An As-for-S substitution (site 2 of 3) in a sheet of WMoS3Se (doped with 8.33% arsenic) was studied in MS1 (remark: doubtful), where its total spin magnetic moment of the cell equals 0.000 Bohr magnetons and its largest single-site spin moment (m_max) equals 0.000 Bohr magnetons.

Within DFT (PBEsol), Sb substituting for Sn in RbSn2Cl5 [Fmmm] (1 in 8) (remark: doubtful: two programs disagree under PBEsol) is found to have a total spin magnetic moment of the cell of 0.999 Bohr magnetons and a largest single-site spin moment (m_max) of 0.350 Bohr magnetons.

Within DFT (r2SCAN), a neutral N monovacancy in a sheet of UNI (cell size N_atoms = 24) is found to have a total spin magnetic moment of the cell of 19 Bohr magnetons and a largest single-site spin moment (m_max) of 1.888 Bohr magnetons.

Gd substituting for Ba in scheelite-type BaWO4 [I41/a] (1 in 4) was studied in DFT (PBEsol), where its total spin magnetic moment of the cell equals 6.096 Bohr magnetons and its largest single-site spin moment (m_max) equals 6.691 Bohr magnetons.

A Ru-for-In substitution in CuAu-ordered CuInS2 (1/8 substitution) was studied in DFT (r2SCAN), where its total spin magnetic moment of the cell equals 1 Bohr magnetons and its largest single-site spin moment (m_max) equals 0.648 Bohr magnetons.

Within DFT (r2SCAN), a Sn-for-In substitution (site 2 of 6) in rhombohedral In6Al2P7Sb [R3m, #160] (1/18 substitution) (remark: doubtful) is found to have a total spin magnetic moment of the cell of 0.479 Bohr magnetons and a largest single-site spin moment (m_max) of 0.065 Bohr magnetons.

A neutral P monovacancy in tetragonal AcZn2PN4 [I-42m, #121] (cell size N_atoms = 32) was studied in PBEsol+SOC, where its total spin magnetic moment of the cell equals 4.954 Bohr magnetons, its largest single-site spin moment (m_max) equals 0.610 Bohr magnetons and its magnitude of the largest atomic orbital magnetic moment equals 0.006 Bohr magnetons.

Within PBEsol+SOC, a neutral Te-on-Hg antisite in rhombohedral HgZn4S2Te3 [R3m, #160] (cell size N_atoms = 40) (remark: doubtful: the moment doesn't fit the electron count, so bands are partly filled on this k-mesh) is found to have a total spin magnetic moment of the cell of 1.895 Bohr magnetons, a largest single-site spin moment (m_max) of 0.414 Bohr magnetons and a magnitude of the largest atomic orbital magnetic moment of 0.073 Bohr magnetons.

Within vdW-DF-cx, a Ga-for-Zn substitution (site 3 of 6) in trigonal Mg2Zn6S5Se3 [P3m1, #156] (1/18 substitution) (remark: doubtful: the moment doesn't fit the electron count, so bands are partly filled on this k-mesh) is found to have a total spin magnetic moment of the cell of 0.875 Bohr magnetons and a largest single-site spin moment (m_max) of 0.240 Bohr magnetons.

Pb substituting for Sc (site 3 of 3) in B-type Sc2O3 [C2/m] (1 in 12) was studied in r2SCAN+rVV10, where its total spin magnetic moment of the cell equals 0.917 Bohr magnetons and its largest single-site spin moment (m_max) equals 0.184 Bohr magnetons.

Al substituting for Ge in MgLa2GeO6 [R-3] (1 in 4) was studied in DFT (r2SCAN), where its total spin magnetic moment of the cell equals 1 Bohr magnetons and its largest single-site spin moment (m_max) equals 0.066 Bohr magnetons.

Fe substituting for V in zircon-type ScVO4 [I41/amd] (25% Fe) was studied in DFT-LDA, where its total spin magnetic moment of the cell equals 3 Bohr magnetons and its largest single-site spin moment (m_max) equals 2.059 Bohr magnetons.

Within r2SCAN+D3(BJ), a neutral N monovacancy (4-fold site) in tetragonal BaTiN2 [P4/nmm, #129] (cell size N_atoms = 32) (remark: doubtful) is found to have a total spin magnetic moment of the cell of 0.111 Bohr magnetons and a largest single-site spin moment (m_max) of 0.011 Bohr magnetons.

A Pd-for-Zn substitution in monoclinic ZnWO4 [P2/c, #13] (1/4 substitution) was studied in WC, where its total spin magnetic moment of the cell equals 2 Bohr magnetons and its largest single-site spin moment (m_max) equals 1.189 Bohr magnetons.

Within DFT (r2SCAN), a Mg-for-Mo substitution (site 1 of 2) in beta′-MoO3 (1/8 substitution) is found to have a total spin magnetic moment of the cell of 4 Bohr magnetons and a largest single-site spin moment (m_max) of 1.469 Bohr magnetons.

Within DFT-LDA, a neutral Hg-on-Te antisite (site 4 of 6) in trigonal Cd3HgZn2Te6 [P3m1, #156] (cell size N_atoms = 36) is found to have a total spin magnetic moment of the cell of 0.099 Bohr magnetons and a largest single-site spin moment (m_max) of 0.026 Bohr magnetons.

Within DFT (PBEsol), a Se-for-Cl substitution (site 1 of 2) in rhombohedral Na2CdSnCl6 [R3, #146] (1/24 substitution) is found to have a total spin magnetic moment of the cell of 1 Bohr magnetons and a largest single-site spin moment (m_max) of 0.238 Bohr magnetons.

A neutral Mg monovacancy (site 2 of 3) in monoclinic Mg3S2Se [Cc, #9] (cell size N_atoms = 72) was studied in DFT (PBEsol), where its total spin magnetic moment of the cell equals 2 Bohr magnetons and its largest single-site spin moment (m_max) equals 0.376 Bohr magnetons.

A Cu-for-Zn substitution in tetragonal LiZn2GaO4 [I-42m, #121] (1/8 substitution) was studied in optB88-vdW, where its total spin magnetic moment of the cell equals 1 Bohr magnetons and its largest single-site spin moment (m_max) equals 0.562 Bohr magnetons.

Sn substituting for Sb in a sheet of AgSbGa2S5 (1 in 4) was studied in DFT-LDA (remark: doubtful), where its total spin magnetic moment of the cell equals 0.333 Bohr magnetons and its largest single-site spin moment (m_max) equals 0.035 Bohr magnetons.

Within DFT (r2SCAN), a Li-for-Mg substitution in trigonal Ca2MgS3 [P-3m1, #164] (1/4 substitution) (remark: doubtful: the moment doesn't fit the electron count, so bands are partly filled on this k-mesh) is found to have a total spin magnetic moment of the cell of 0.666 Bohr magnetons and a largest single-site spin moment (m_max) of 0.066 Bohr magnetons.

A neutral Mo self-interstitial in monoclinic Y2SiMoO8 [C2, #5] (cell size N_atoms = 24) was studied in DFT (r2SCAN) (remark: doubtful: the moment doesn't fit the electron count, so bands are partly filled on this k-mesh), where its total spin magnetic moment of the cell equals 0.817 Bohr magnetons and its largest single-site spin moment (m_max) equals 0.880 Bohr magnetons.

A Co-for-Al substitution in orthorhombic MgAl2O4 [Cmcm, #63] (1/20 substitution) was studied in TM, where its total spin magnetic moment of the cell equals 4 Bohr magnetons and its largest single-site spin moment (m_max) equals 2.960 Bohr magnetons.

A Si-for-As substitution in rhombohedral K3Ag3As2 [R-3m, #166] (1/8 substitution) was studied in DFT (PBEsol), where its total spin magnetic moment of the cell equals 0.999 Bohr magnetons and its largest single-site spin moment (m_max) equals 0.133 Bohr magnetons.

Within BEEF-vdW, a Ni-for-Mg substitution in orthorhombic MgVO3 [Cmcm, #63] (1/6 substitution) (remark: doubtful: the moment doesn't fit the electron count, so bands are partly filled on this k-mesh) is found to have a total spin magnetic moment of the cell of 7.395 Bohr magnetons and a largest single-site spin moment (m_max) of 1.392 Bohr magnetons.

A neutral Sr-on-Na antisite in monoclinic NaSr2RuO6 [P21/c, #14] (cell size N_atoms = 40) was studied in DFT (PBEsol), where its total spin magnetic moment of the cell equals 4.923 Bohr magnetons and its largest single-site spin moment (m_max) equals 0.663 Bohr magnetons.

Within DFT-LDA, a Cd-for-Tl substitution (site 2 of 2) in rhombohedral YTl2InBr6 [R3, #146] (1/6 substitution) is found to have a total spin magnetic moment of the cell of 0.965 Bohr magnetons and a largest single-site spin moment (m_max) of 0.230 Bohr magnetons.

Within r2SCAN+rVV10, a Ge-for-Al substitution in B3 AlSb (1/27 substitution) (remark: doubtful) is found to have a total spin magnetic moment of the cell of 0.250 Bohr magnetons and a largest single-site spin moment (m_max) of 0.030 Bohr magnetons.

Within DFT (PBEsol), a neutral Cs vacancy in CsKO2 [C2/c] (32-atom cell) is found to have a total spin magnetic moment of the cell of 1 Bohr magnetons.

A Si-for-As substitution in monoclinic CsH6AsC2Se2 [C2/c, #15] (1/4 substitution) was studied in optB88-vdW, where its total spin magnetic moment of the cell equals 1 Bohr magnetons and its largest single-site spin moment (m_max) equals 0.444 Bohr magnetons.

A Br-for-S substitution (site 3 of 3) in a sheet of In2S3 (1/12 substitution) was studied in DFT-LDA (remark: doubtful), where its total spin magnetic moment of the cell equals 0.333 Bohr magnetons and its largest single-site spin moment (m_max) equals 0.091 Bohr magnetons.

Mn substituting for Zn in ZnO [F-43m] (1 in 27) was studied in SOGGA, where its total spin magnetic moment of the cell equals 4.925 Bohr magnetons and its largest single-site spin moment (m_max) equals 4.247 Bohr magnetons.